DFT results

crystal  symmetry  case  method  change of the cell's net moment with one B atom added [μB]
TiHf4N5  R-3m  interstitial boron (B(i))  r²SCAN  0.00
Hf4ScN5  R-3m  interstitial boron (B(i))  r²SCAN  0.00
PbZr3O  Cmcm  interstitial boron (B(i))  r²SCAN  0.00